Calculated properties

GW (G0W0 from r2SCAN) gives alpha-potassium acid fluoride a calculated min. direct gap of 12.25 eV, a VBM quasiparticle weight Z of 0.83 and a quasiparticle residue at the bottom of the conduction band of 0.91.